Simulation summary

LAK on r²SCAN geometries gives an In atom (bonded to 5 O; 2.07 Å from the defect) at an O vacancy (charge +2; the missing O was bonded to 1 In and 2 Ga; nearest metals In at 2.1 Å, Ga at 2.6 Å, Ga at 2.7 Å, Ga at 2.8 Å and Zn at 3.0 Å) in amorphous InGaZnO$_4$ (remark: such values missed their lab check, which had only other elements; a learned potential made the glass; includes a lasting rearrangement of the glass) a ¹¹⁵In NMR quadrupolar coupling parameter C_Q of -173 MHz.

HSE06 ΔSCF on r²SCAN+rVV10 geometries gives a surface Si atom (bonded to H and 3 Si; 0.5 Å below the adsorbate-free surface's top heavy atom) beside reacted B2H6 (rearranged) on clean (100) surface of silicon with p(2×2) ordering of buckled dimers (coverage 0.85 × 10¹⁴ cm⁻²) (remark: its lab check passed, but had no case like this; other products may be lower) a Si 2p3/2 binding energy (referenced to the vacuum level of the adsorbate-free surface, calibrated to one measured line) of 104.96 eV and a Si 2p3/2 CLS relative to the substrate component of 0.67 eV.

r2SCAN gives a Va$_{Zr}$ center in Zr$_2$Si (space group I4/mcm) (remark: it's magnetic in only some functionals) a relaxation volume in a 192-site supercell of -3.2 Å³ and a d$_{min}$(vacancy–Si) of 2.81 Å.

harmonic transition-state theory on RPBE//rev-vdW-DF2 gives the reaction TiH(NH)F* → TiH(NH)* + F* on N/Ti-terminated TiN(100) a log10 of the rate constant of the forward reaction in s⁻¹ at 200 °C of -6.5, a log10 of the rate constant of the forward reaction in s⁻¹ at 300 °C of -3.1, a log10 of the rate constant of the forward reaction in s⁻¹ at 400 °C of -0.8 and a log10 k$_b$ (s⁻¹ per site, unit coverages) at 300 °C of 6.8.

r²SCAN+rVV10 predicts that Pca2₁ Hf$_{0.5}$Zr$_{0.5}$O$_2$ with 18.8% Cr on cation sites, compensated by vacancies on 4.69% of O sites (zero pressure, one Hf$_{13}$Zr$_{13}$Cr$_6$O$_{61}$ SQS) (remark: the cell is held, and may deform if free) has an effective phonon frequency of the polar modes of 298 1/cm.

RPBE//rev-vdW-DF2 predicts that the dissociation of Ta(NH)Cl$_4$* into Ta(NH)Cl$_3$* and Cl* on N-terminated ε-TaN(10$\bar{1}$1) (remark: a bond is so stretched that an adsorbate may be little more than its pieces; the path may not begin at the reactant's pose) has an intrinsic activation energy of the surface step, from the adsorbed reactant of 0.07 eV.

PBEsol on rescaled r²SCAN geometries gives cleavage along a (111) plane decorated with He interstitials in Cu (space group Fm$\bar{3}$m) (1 He per 4 primitive in-plane unit cells (planar density 4.52 × 10¹⁴ cm⁻²), electrically neutral cell, fracture plane between layers initially 2.06 Å apart) (remark: not checked against measurements; the guests' form in the crystal is probably only metastable) a change in unrelaxed cleavage energy per He atom with respect to the pristine crystal of -2.38 eV, a peak cohesive stress in unrelaxed cleavage, approximated by the stress at r2SCAN's peak-stress opening of 9.82 GPa and a relative change in peak traction compared with the pure crystal, estimated at the r2SCAN peak opening of -58.6 %.

PBEsol gives Chevrel phase Mo$_6$CaS$_8$ (r2SCAN-relaxed structure) an average Fermi velocity of 1.74 ×10⁵ m/s.

transition-state theory on rev-vdW-DF2//r²SCAN+rVV10 gives the reaction O-[C4H12NSi]* + Ti(NMe2)4 → O-Ti(NMe2)3* + [C4H12NSi]NMe2 (Ti(NMe2)4 = tetrakis(dimethylamido)titanium) at a full inhibitor layer of bis(dimethylamino)dimethylsilane (bound by SiMe2(NMe2)2 + H* → SiC4H12N* + C2H7N; 2.1 per nm²), less one molecule per cell, on non-crystalline SiO$_2$ with 4.1 surface OH groups per square nanometer (surface cell area 1.45 nm², p = 10 Pa) (remark: not checked against measurements; a higher saddle may lie on the way; an unconfirmed saddle; one patch of a glass that a learned potential made; the reference layer relaxed to a lower form; the slab has a lower form; with estimated vibrations) a common logarithm of the forward reaction rate coefficient (per second, from the adsorbed state) at 250 °C of -2.9.

ωB97M-V with measured sublimation enthalpies predicts that the reaction Ru(PhEt)(chd)(g) + 8 NH3(g) → Ru(s) + C6H6(g) + 8 HCN(g) + 14 H2(g) (PhEt: ethylbenzene, chd: 1,3-cyclohexadiene) (remark: this method missed its lab check) has a Δ$_r$H(298 K) of 14.22 eV.

r²SCAN-D4//ωB97X-D3(BJ) predicts that the gas-phase dissociative ionization e⁻ + SrMe2 → SrMe⁺ + CH3 + 2 e⁻ (remark: not checked against measurements) has a 0 K thermochemical limit for the reaction of 6.90 eV.

transition-state theory on rev-vdW-DF2//r²SCAN+rVV10 predicts that the reaction MoO2Cl2 → MoO2Cl* + Cl* at a full inhibitor layer of butanethiol (bound by BuSH → C4H9* + S* + ½ H2; 2.7 per nm²) on bare W(110) (1.48 nm² cell, gas at 10 Pa) (remark: not checked against measurements; from a constrained structure, not a true saddle; the adsorbed precursor is ionized, so this holds only at about one per cell; the inhibitors move aside, over an unknown barrier; the top may be a constrained point on the way into the layer; with estimated vibrations) has a log₁₀ of the net reaction rate per surface site (s⁻¹) at 250 °C, side reactions ignored of -2.3, a log₁₀ of the net reaction rate per surface site (s⁻¹) at 400 °C, side reactions ignored of -2.0 and a log₁₀ of the net reaction rate per surface site (s⁻¹) at 550 °C, side reactions ignored of -2.2.

r²SCAN ΔSCF on r²SCAN+rVV10 geometries gives a surface Al atom (bonded to H and 6 Al; 0.4 Å above the adsorbate-free surface's top heavy atom) beside reacted HCl (split into Cl (on Al) and H (on Al)) on uncovered (111) face of aluminum (coverage 0.91 × 10¹⁴ cm⁻²) (remark: its lab check passed, but had no case like this; other products may be lower) an Al 2p3/2 core-level binding energy relative to E$_F$ (calibrated against one experimental peak) of 72.42 eV, an Al 2p3/2 CLS relative to the substrate component of -0.24 eV, an Al 2p3/2 CLS in the initial-state approximation, relative to the substrate peak of -0.31 eV and a ΔBE_final(Al 2p3/2) vs. substrate peak of 0.07 eV.

HSE06 gives the (H$_{i}$–O$_{i}$) defect complex in HfO$_2$ (space group Pca2$_1$) (charge 0, spin 1/2, about C1 symmetry, nucleus: Hf with 7 O at 2.02 to 2.24 Å, 2.08 Å from the atom with the most spin) (remark: this charge is never the stable one; the electron may be partly the host's own; the isotropic part lacks core polarization) a ¹⁷⁷Hf principal hyperfine coupling constant (smallest in magnitude) of -21.8 MHz, a ¹⁷⁷Hf HFC principal value A$_{ii}$ (second largest in magnitude) of -23.0 MHz and a ¹⁷⁷Hf HFC principal value A$_{ii}$ (greatest in magnitude) of -24.1 MHz.

PBE0-D3(BJ)//ωB97X-D3(BJ) predicts that the gas-phase dissociation BH2(OMe) → BH2 + OCH3 (remark: not checked against measurements) has a ΔE$_{diss}$(0 K) of 5.79 eV.

HSE06 gives wurtzite GaN alloyed with Mg and Ti at 16.7% and 16.7% of the cation sites, respectively (zero pressure, one Ga$_{32}$Mg$_8$Ti$_8$N$_{48}$ SQS) (remark: not checked against measurements) a c-axis longitudinal speed of sound under open-circuit conditions of 7.69 km/s.